Calculated properties

DFT-PBE run on Fe2SiO4 in I-42m, No. 121, in the unit cell of Cu2SiO4 finished: DOS near EF (about ±0.2 eV) = 0.530 states/eV per atom, spin polarization P close to the Fermi level = -93.80 %, highest spin magnetic moment among all atomic sites = 3.669 μ_B; vs measured: unstrained Fe2SiO4 (fayalite, Pnma): ordered moment = 3.83 μB (for Fe, 35 K, M2 site, neutron diffraction)
optB88-vdW run on WAsBr in P-6m2, No. 187, at a pressure of 6 GPa finished: DOS near EF (about ±0.2 eV) = 0.710 states/eV per atom
DFT (LDA) run on K2BiNbO6 in Pmm2, No. 25 finished: DOS near EF (about ±0.2 eV) = 0.234 states/eV per atom
DFT (r2SCAN) run on AgCuAl3 in Cm, No. 8, +2.4% strain along [100], no Poisson relaxation finished: DOS near EF (about ±0.2 eV) = 0.313 states/eV per atom, strain energy = 4.372 meV atom⁻¹, applied uniaxial stress (σ > 0 for tension) = 3.426 GPa
DFT-PBE run on fluorite-type VH2 finished: DOS near EF (about ±0.2 eV) = 0.484 states/eV per atom, mean Fermi speed = 3.368 10⁵ m/s, GH = 92.70 GPa, E_VRH = 236.5 GPa, elastic stiffness constant C11 = 292.4 GPa, elastic stiffness constant C12 = 117.2 GPa
DFT-PBEsol run on WO2 in P42/mnm, No. 136, in the unit cell of HfO2 finished: DOS near EF (about ±0.2 eV) = 0.849 states/eV per atom
DFT-PBEsol run on Ru3Rh in Pm-3m, +3% biaxial strain in the (110) plane, other dimensions held finished: DOS near EF (about ±0.2 eV) = 1.057 states/eV per atom, mean Fermi speed = 5.697 10⁵ m/s, strain energy = 55.92 meV atom⁻¹, ⟨σ∥⟩ (tension positive) = 20.59 GPa
r2SCAN+D3(BJ) run on Cd2LiGe in F-43m, at 3 GPa finished: DOS near EF (about ±0.2 eV) = 0.337 states/eV per atom, mean Fermi speed = 10.11 10⁵ m/s
r2SCAN+rVV10 run on Ni3PtSi4 in Pm, No. 6, shear strain of +2.25% between the [100] and [010] directions finished: DOS near EF (about ±0.2 eV) = 0.286 states/eV per atom
revPBE+D3 run on Cd3Mg5 in Pmm2, No. 25 finished: DOS near EF (about ±0.2 eV) = 0.329 states/eV per atom
DFT (r2SCAN) run on WRuC in R3m, No. 160 finished: DOS near EF (about ±0.2 eV) = 0.578 states/eV per atom, mean Fermi speed = 3.526 10⁵ m/s
DFT (LDA) run on gupeiite (Fe3Si) finished: DOS near EF (about ±0.2 eV) = 0.718 states/eV per atom, mean Fermi speed = 2.657 10⁵ m/s, spin polarization P close to the Fermi level = -13.07 %, highest spin magnetic moment among all atomic sites = 2.587 μ_B; vs measured: ordered moment = 2.15 μB (Cu2MnAl type, for Fe, Fe II site)
DFT-PBE run on β-MnB, +2% strain along [100], no Poisson relaxation finished: DOS near EF (about ±0.2 eV) = 0.475 states/eV per atom, spin polarization P close to the Fermi level = 27.23 %, highest spin magnetic moment among all atomic sites = 1.988 μ_B, strain energy = 3.787 meV atom⁻¹, applied uniaxial stress (σ > 0 for tension) = 7.460 GPa
DFT-PBEsol run on ReWSe4, 2D sheet finished: DOS near EF (about ±0.2 eV) = 0.280 states/eV per atom
GFN1-xTB (tight binding) run on GeSi2C2 in R3m, No. 160, (0001)-plane biaxial strain: +0.8% finished: DOS near EF (about ±0.2 eV) = 0.128 states/eV per atom
DFT-PBE run on Ta2Se3 in P21/m, No. 11 finished: DOS near EF (about ±0.2 eV) = 0.409 states/eV per atom